Simulation summary

crystal; space group; case; method; remark; result
BiSbTe3; -; atomically thin sheet; HSEsol; doubtful; E_vac − E_VBM 5.44 eV
HfVSiGe; Pmm2; -; PBEsol; -; formation energy from the elements -0.35 eV/atom